| compound | space group | system | theory | remark | result | lab value |
|---|---|---|---|---|---|---|
| SnSi6C7 | R3m, #160 | (0001) biaxial strain, ε = +1% | GFN1-xTB (tight binding) | - | computed smallest direct gap 2.717 eV | - |
| HfTiN | Cmmm, #65 | (100) biaxial strain, ε = -2% | PBEsol | - | volume 13.2 Å³/atom | - |
| La2WMoN6 | Pmm2, #25 | +2.4% uniaxial strain parallel to [010] | PBE | doubtful | lattice constant c 4.437 Å | - |
| ZnGa6SiN8 | P-42m, #111 | [110], [001] shear strain component = +2.4% | GFN1-xTB (tight binding) | - | energy relative to the unstrained cell 1.361 meV/atom; shear stress 1.424 GPa | - |
| MoSeTe | - | sheet | PBEsol | doubtful | electron affinity 4.15 eV | - |
| TlSe-type thallium indium ditelluride | - | - | HSE06@PBE | - | computed band gap 1.04 eV | band gap = 0.86 eV (indirect) |
| SnGe4SeTe4 | R3m, #160 | +1.5% [0001] uniaxial strain, lateral dimensions fixed | PBEsol | - | computed smallest direct gap 0.489 eV | - |
| Al4Se3S | - | sheet | PBEsol | - | electron affinity 4.02 eV | - |
| BeNi | Pm-3m, #221 | (001) biaxial strain, ε = +0.8% | PET-MAD-S 1.6 (machine-learned potential) | - | energy relative to the unstrained cell 1.099 meV/atom; mean in-plane stress, positive in tension 2.464 GPa | - |
| RbGaSiO4 | P63, #173 | - | LDA | doubtful: it includes the strain energy of another functional's geometry | energy of formation -2.55 eV/atom | - |
| Sb2SeTe2 | - | sheet, under an in-plane biaxial strain of +1.5% | PET-OMat-S (machine-learned potential) | without LO-TO splitting | top optical phonon 166 cm-1 | - |
| Ti2IrNiSi2 | P21/m, #11 | - | PBE | - | computed band gap 0.00 eV | - |
| Ti3Co3Ge2Si | P-6, #174 | 4 GPa | PBE | - | density of states within about 0.2 eV of the Fermi level 0.736 states/eV per atom | - |
| Y3In2Al3N8 | Cm | -1.6% biaxial strain in the (001) plane | PW91 | doubtful | hole mass (harmonic mean over directions) 0.665 m_e | - |
| Ag2FeGaF7 | Imma | - | PBE+U | - | volume 14.2 Å³/atom | - |
| BaAl2HfO6 | P4/mmm | - | HSE06@PBE | - | computed smallest direct gap 4.324 eV | - |